{"formula": "Ti7AgC8 (titanium silver carbide)", "sg": "P4/mmm, no. 123", "case": "far pair", "xc": "BLYP", "density of states within about 0.4 eV of the Fermi level [states/eV per atom]": 0.239}
{"formula": "intermetallic TaNi", "sg": "P4/nmm, no. 129", "case": "(001) facet, 17.3 Å film", "xc": "DFT-HSE06", "work function [eV]": 4.64}
{"formula": "intermetallic LiSrBi", "sg": "Pnma, no. 62", "case": "neutral antisite bismuth on the strontium sublattice (Bi_Sr), 24-atom cell", "xc": "DFT-HSE06", "calculated gap between filled and empty levels [eV]": 0.000}
{"formula": "BaIrGa6", "sg": "P4/mmm", "xc": "HSE03", "density of states within about 0.4 eV of the Fermi level [states/eV per atom]": 0.340}
{"formula": "ordered Mg0.5Hg0.5S", "sg": "R-3m, no. 166", "case": "neutral antisite magnesium on the mercury sublattice (Mg_Hg), 28-atom cell, from the pure elements", "xc": "DFT (LDA)", "remark": "doubtful: it includes the strain energy of another functional's geometry", "defect formation energy [eV]": -1.13}
{"formula": "LaPt3Sb (lanthanum platinum antimonide)", "sg": "I4mm, no. 107", "xc": "DFT-r2SCAN", "calculated band gap [eV]": 0.00}
{"formula": "ZrCrB (zirconium chromium boride)", "sg": "P4/nmm, no. 129", "case": "(001) facet, 13.4 Å film", "xc": "DFT-PBEsol", "density of states within about 0.2 eV of the Fermi level [states/eV per atom]": 0.743}
{"formula": "MnCoO4 (manganese cobalt oxide)", "sg": "C2/m, no. 12", "case": "2D sheet, 3 layers", "xc": "optB86b-vdW", "remark": "doubtful", "density of states within about 0.2 eV of the Fermi level [states/eV per atom]": 0.464, "spin polarisation near the Fermi level [%]": 94.70, "largest spin moment on one atom [μB]": 2.642}
{"formula": "NbWAlC (niobium tungsten aluminum carbide)", "sg": "P-3m1, no. 164", "case": "neutral antisite aluminum on the carbon sublattice (Al_C) (next to 6 W), 32-atom cell, from the pure elements", "xc": "MS1", "remark": "doubtful: it includes the strain energy of another functional's geometry", "defect formation energy [eV]": 4.01}
{"formula": "Mg2CdZn3S6 (magnesium cadmium zinc sulfide)", "sg": "Cm, no. 8", "case": "neutral interstitial cadmium (Cd_i), 24-atom cell", "xc": "AM05", "calculated widest gap near the Fermi level [eV]": 1.024, "calculated gap between filled and empty levels [eV]": 0.875}
{"formula": "MnN4H8Cl2", "sg": "C2/m", "case": "C substituting for N, 1 in 12", "xc": "PBEsol+DMFT", "largest lasting moment of a d shell in the paramagnet [μB]": 4.855, "largest instantaneous moment of a d shell [μB]": 4.869}
{"formula": "CaRhSb2 (calcium rhodium antimonide)", "sg": "P4/nmm, no. 129", "case": "(101) facet, 7.9 Å film", "xc": "DFT-HSE06", "remark": "doubtful", "density of states within about 0.2 eV of the Fermi level [states/eV per atom]": 0.184}
{"formula": "scandium orthoaluminate perovskite", "xc": "DFT-HSE06", "energy of formation [eV/atom]": -3.43}
{"formula": "Hf2CuGe2", "sg": "C2/m", "case": "(001) surface, 8.6 Å film", "xc": "DFT-r2SCAN", "work function [eV]": 3.89}
{"formula": "LiCrSe2 (lithium chromium selenide)", "case": "(11-20) slab, about 7 Å thick ({110} on the underlying cubic axes), with K for the outermost Li", "xc": "EV93", "work function [eV]": 2.72}
{"formula": "intermetallic CrPt4", "sg": "C2/m, no. 12", "case": "gold substituting for platinum (Au_Pt) (site 1 of 2), 1 in 24", "xc": "DFT-PBEsol", "substitution energy [eV]": 0.48}